Simulation summary

With GGA-PBEsol, we obtain for Ca₂Au₃P (R-3m) an electronic DOS in a window of about ±0.2 eV centered on the Fermi energy of 0.436 states/eV per atom.
Calculations on CdB₂O₄ (cadmium metaborate) (I4/m) (-3.6% uniaxial strain along [001], other dimensions held) with LDA yield a hole effective mass (harmonic mean over directions) of 1.422 m_0, an elastic strain energy of 17.21 meV per atom and a uniaxial normal stress (compression negative) of -16.41 GPa.
Calculations on Ni₃N (nickel nitride) (P6₃22) (+1% uniaxial strain along [1-100]) with GGA-PBEsol yield an electronic DOS in a window of about ±0.2 eV centered on the Fermi energy of 0.598 states/eV per atom, an elastic strain energy of 0.579 meV per atom and a uniaxial normal stress (compression negative) of 1.948 GPa.
Calculations on CsCd4Bi3 (P4/mmm) with r²SCAN (remark: doubtful) yield an electronic DOS in a window of about ±0.2 eV centered on the Fermi energy of 0.110 states/eV per atom.
With LDA, we obtain for Sn₃SiO (Cmcm) an electronic DOS in a window of about ±0.2 eV centered on the Fermi energy of 0.358 states/eV per atom.
Calculations on YHfPt₂ (P4/mmm) with r²SCAN yield a formation energy per atom of -1.20 eV per atom.
Calculations on CaLaPd₂Pb₂ (P-3m1) with MACE-MPA-0 (machine-learned potential) yield a compression modulus of 53 GPa.
Calculations on Zr5Pt3 (P-4m2) with PET-MAD-S 1.6 (machine-learned potential) yield a GH of 34.07 GPa, a modulus of elasticity (Hill average) of 94.01 GPa, an elastic stiffness constant C11 of 185.0 GPa, an elastic stiffness constant C12 of 91.97 GPa, an elastic stiffness constant C13 of 96.45 GPa and an elastic stiffness constant C33 of 241.6 GPa.